Computed values

Si in Fd-3m, in biaxial tension in (100), equal strains in the plane, free along its normal
functional: r2SCAN meta-GGA
in-plane Cauchy stress (σ1 + σ2)/2 under 0.8% biaxial strain: 1.45 GPa
in-plane Cauchy stress (σ1 + σ2)/2 under 2% biaxial strain: 3.49 GPa
in-plane Cauchy stress (σ1 + σ2)/2 under 4% biaxial strain: 6.55 GPa
in-plane Cauchy stress (σ1 + σ2)/2 under 6% biaxial strain: 9.21 GPa
in-plane Cauchy stress (σ1 + σ2)/2 under 8% biaxial strain: 11.4 GPa
in-plane Cauchy stress (σ1 + σ2)/2 under 10% biaxial strain: 13.2 GPa

elemental tantalum in Im-3m, cubic, (110) biaxial tension, equal in-plane strains, zero out-of-plane normal stress
functional: RPBE
remark: past the first instability in r2SCAN
in-plane Cauchy stress (σ1 + σ2)/2 under 8% biaxial strain: 12.5 GPa
in-plane Cauchy stress (σ1 + σ2)/2 under 10% biaxial strain: 14.2 GPa
in-plane Cauchy stress (σ1 + σ2)/2 under 12% biaxial strain: 14.9 GPa
in-plane Cauchy stress (σ1 + σ2)/2 under 13% biaxial strain: 14.8 GPa
in-plane Cauchy stress (σ1 + σ2)/2 under 14% biaxial strain: 14.3 GPa

WSi2 in I4/mmm, C11b structure, in biaxial tension in (001), equal strains in the plane, free along its normal
functional: r2SCAN meta-GGA
remark: past the first instability in r2SCAN
in-plane Cauchy stress (σ1 + σ2)/2 under 14% biaxial strain: 38.3 GPa
in-plane Cauchy stress (σ1 + σ2)/2 under 16% biaxial strain: 38.6 GPa
in-plane Cauchy stress (σ1 + σ2)/2 under 18% biaxial strain: 37.6 GPa

trisilicon tetranitride in P63/m, hexagonal, structure type: β-Si3N4, biaxial loading, εxx = εyy > 0, σzz = 0, z ⊥ (10-10)
functional: GGA-PBEsol
in-plane Cauchy stress (σ1 + σ2)/2 under 11% biaxial strain: 36.9 GPa
in-plane Cauchy stress (σ1 + σ2)/2 under 11.5% biaxial strain: 37.5 GPa
in-plane Cauchy stress (σ1 + σ2)/2 under 11.8% biaxial strain: 37.7 GPa

germanium in Fd-3m, cubic, (110) biaxial tension, equal in-plane strains, zero out-of-plane normal stress
functional: RPBE
in-plane Cauchy stress (σ1 + σ2)/2 under 12% biaxial strain: 8.77 GPa
in-plane Cauchy stress (σ1 + σ2)/2 under 14% biaxial strain: 9.08 GPa
in-plane Cauchy stress (σ1 + σ2)/2 under 16% biaxial strain: 9.12 GPa
in-plane Cauchy stress (σ1 + σ2)/2 under 17% biaxial strain: 8.98 GPa

silicon(IV) oxide in P3121, trigonal, α-quartz prototype, biaxial tensile loading, εxx = εyy, σzz = 0, z ⊥ (0001)
functional: GGA-PBEsol
in-plane Cauchy stress (σ1 + σ2)/2 under 20% biaxial strain: 23.2 GPa
in-plane Cauchy stress (σ1 + σ2)/2 under 22% biaxial strain: 25.9 GPa
in-plane Cauchy stress (σ1 + σ2)/2 under 24% biaxial strain: 28.8 GPa
in-plane Cauchy stress (σ1 + σ2)/2 under 26% biaxial strain: 32.4 GPa
in-plane Cauchy stress (σ1 + σ2)/2 under 28% biaxial strain: 36.2 GPa
in-plane Cauchy stress (σ1 + σ2)/2 under 30% biaxial strain: 40.2 GPa

titanium(III) nitride in Fm-3m, cubic, (111) biaxial tension, equal in-plane strains, zero out-of-plane normal stress
functional: r2SCAN meta-GGA
remark: past the first instability in r2SCAN
in-plane Cauchy stress (σ1 + σ2)/2 under 10% biaxial strain: 43.5 GPa
in-plane Cauchy stress (σ1 + σ2)/2 under 12% biaxial strain: 48.7 GPa
in-plane Cauchy stress (σ1 + σ2)/2 under 14% biaxial strain: 52.7 GPa
in-plane Cauchy stress (σ1 + σ2)/2 under 16% biaxial strain: 55.6 GPa
in-plane Cauchy stress (σ1 + σ2)/2 under 18% biaxial strain: 56.9 GPa
in-plane Cauchy stress (σ1 + σ2)/2 under 19% biaxial strain: 56.5 GPa

moly disilicide in I4/mmm, tetragonal, C11b phase, (100) equibiaxial tensile strain, relaxed along the plane normal
functional: r2SCAN meta-GGA
remark: past the first instability in r2SCAN
in-plane Cauchy stress (σ1 + σ2)/2 under 10% biaxial strain: 30.8 GPa
in-plane Cauchy stress (σ1 + σ2)/2 under 12% biaxial strain: 31.8 GPa
in-plane Cauchy stress (σ1 + σ2)/2 under 13% biaxial strain: 31.6 GPa
in-plane Cauchy stress (σ1 + σ2)/2 under 13.5% biaxial strain: 31.5 GPa
in-plane Cauchy stress (σ1 + σ2)/2 under 14% biaxial strain: 30.5 GPa